| crystal | space group | system | method | remark | result |
|---|---|---|---|---|---|
| rhombohedral ordered Hg0.2Zn0.8S | R3m | - | PET-OMat-S (machine-learned potential) | - | volume 21 Å³ per atom |
| Sc3InAlN5 | R3m | +3% biaxial strain in the (0001) plane, other dimensions held | r2SCAN meta-GGA | - | calculated band gap 1.1 eV |
| Cd2HgSeTe2 | P3m1 | - | DFT (PBE) | doubtful | shear modulus (Hill average) 12.78 GPa; Young's modulus (Hill average) 34.46 GPa; elastic constant C11 57.97 GPa; elastic constant C12 30.92 GPa; elastic constant C13 24.66 GPa; elastic constant C33 63.77 GPa |
| orthorhombic BaSrSnTiO6 | Pmmm | - | DFT (PBEsol) | - | formation energy -2.8 eV per atom |
| CuGaSn2O6 | Pmm2 | on the lattice of CuInSn2O6 | r2SCAN meta-GGA | - | density of states within about 0.2 eV of the Fermi level 0.231 states/eV per atom; spin polarisation near the Fermi level -81.08 %; largest spin moment on one atom 0.266 μB |
| orthorhombic NbW | Cmmm | - | PET-MAD-S 1.6 (machine-learned potential) | without LO-TO splitting | highest zone-center phonon 198 cm⁻¹ |
| monoclinic ordered HgS0.5Te0.5 | Cm | - | PET-OMat-S (machine-learned potential) | - | volume 32 Å³ per atom |
| trigonal Mg2Hg3Zn3S8 | P3m1 | lattice fixed to that of Cd2Hg3Zn3S8 | DFT (PBE) | - | mean distance to the nearest neighbour 2.465 Å; mean distance from the Mg site to its 4 nearest neighbours 2.488 Å |
| corundum-type diindium trioxide | - | (0001) biaxial strain, ε = +2.4% | LAK | - | hole mass (harmonic mean over directions) 2.641 m_e; energy relative to the unstrained cell 12.83 meV/atom; mean in-plane stress, positive in tension 7.091 GPa |
| tetragonal K2SnGeCl6 | P4/mmm | at a pressure of 8 GPa | DFT (PBEsol) | - | volume 25 Å³ per atom |
| MnCoFe2 | C2/m | - | DFT (PBEsol) | doubtful | volume 10 Å³ per atom |
| monoclinic ordered Ga0.5Al1.5O3 | Cm | - | DFT (PBEsol) | - | hole mass (harmonic mean over directions) 4.044 m_e |